First-principles data

scalar-relativistic PBE0 run on neutral K atom interacting with a neutral Br atom in vacuum, lowest electronic state found, classical scattering, repulsive part of the potential, vs. center-of-mass energy (remark: not checked against measurements) finished: momentum-transfer cross section (at 100 eV) = 4.23 Å², momentum-transfer cross section (at 300 eV) = 2.44 Å², momentum-transfer cross section (at 1000 eV) = 1.17 Å², momentum-transfer cross section (at 3000 eV) = 0.565 Å²
binary-encounter-Bethe (BEB) theory on Hartree-Fock orbitals with an ωB97M-V threshold run on gaseous Ti(NCO)(OMe)3, name: (isocyanato)trimethoxotitanium (remark: not checked against measurements; Hartree-Fock's electronic state may differ from DFT's) finished: peak total electron-impact ionization cross section = 19.5 Å², electron energy at the peak of the ionization cross section = 90 eV
r2SCAN meta-GGA run on amorphous In-Zn oxide (In:Zn = 1:3), O atom (bonded to 1 In and 3 Zn; 3.06 Å from the defect) at an O vacancy (charge 0; the missing O was bonded to 3 In and 1 Zn; nearest metals In at 2.0 Å, In at 2.0 Å, In at 2.7 Å, Zn at 2.7 Å and Zn at 2.9 Å) (remark: not checked against measurements; a learned potential made the glass; it may ionize in a larger cell; with the core hole its sign may differ) finished: initial-state O 1s binding-energy shift (relative to its element's mean in the defect-free film) = -0.29 eV, initial-state O 1s binding-energy shift (relative to the same atom without the defect) = 0.07 eV
HSE06 (relaxed in HSE06) run on N_O in amorphous In-Ga-Zn-O (In:Ga:Zn = 3:2:1), E_F = E_C, μ = ½E(N2) and ½E(O2), site with original d(O–Ga) = 1.82 Å, d(O–Zn) = 1.88 Å, d(O–In) = 2.14 Å (remark: a learned potential made the glass; not checked against measurements, and a related check on crystals missed; one site in one model) finished: formation energy (charge +1) = 4.45 eV, formation energy (charge 0) = 4.48 eV
rev-vdW-DF2//r2SCAN+rVV10 run on non-crystalline SiO2 with 4.1 surface OH groups per square nanometer, reaction O-H* + Ti(NMe2)4 → O-Ti(NMe2)3* + HNMe2 (Ti(NMe2)4 = tetrakis(dimethylamido)titanium) at a full inhibitor layer of bis(dimethylamino)dimethylsilane (bound by SiMe2(NMe2)2 + H* → SiC4H12N* + C2H7N; 2.1 per nm²), less one molecule per cell,, surface cell area 1.45 nm² (remark: not checked against measurements; one patch of a glass that a learned potential made; the reference layer relaxed to a lower form; the slab has a lower form) finished: transition-state energy (relative to the separated reactants) = -0.56 eV, activation barrier (from the adsorbed state) = 0.09 eV, shift of the transition-state energy by the inhibitor (inhibited less uninhibited surface, each at its best site) = 0.64 eV, reaction energy (from the separated reactants to the adsorbed products) = -1.26 eV, reaction energy (from the separated reactants to the separated products) = -1.07 eV
ωB97M-V with measured sublimation enthalpies and rev-vdW-DF2's formation energy of the solid run on reaction Ni(EtCp)2(g) + 2 SiH3N(CH3)2(g) → NiSi2(s) + 2 cyclo[C(CCH2)CHCHCHCH](g) + 2 CH3NCH2(g) + 7 H2(g) (remark: this method missed its lab check) finished: reaction enthalpy at 298 K = 6.68 eV
RPBE run on S at the coincidence interface of Rh(111) with Ta-terminated WC-type TaN(0001), one solute atom per 1.00 nm², matched at 16:13 surface cells, rotated by 13.9°, TaN strained by 1.5% and 1.5% (remark: the same calculation in r2SCAN missed its lab check; an idealized interface, with no sites tried inside the TaN; the conductor would break within itself first) finished: Rice-Wang change in the work of separation per solute atom (negative if embrittling) (solute on the TaN fracture surface) = -4.35 eV
r2SCAN meta-GGA run on TaSi2 (space group P6_222, hexagonal), Fe substituting for Ta at the (0001) stacking fault, displacement vector 1/6[2-1-10] (remark: not checked against measurements) finished: segregation energy (on the site nearest the fault plane, negative if bound) = 0.324 eV, segregation energy (on the lowest site near the fault, negative if bound) = -0.103 eV, change in the fault energy per 1% of sites (estimated for a dilute random solution) = -0.3 mJ/m²